Formula	Symmetry	Method	V/N [Å3/atom]
Zr₂HfN	Cmc2₁	DFT-r2SCAN	17.9
AlIrSi	Aea2	DFT-r2SCAN	14.8
GePo	R3m	r²SCAN+rVV10	29.4
AuBiTe	C2/c	r²SCAN+rVV10	28.5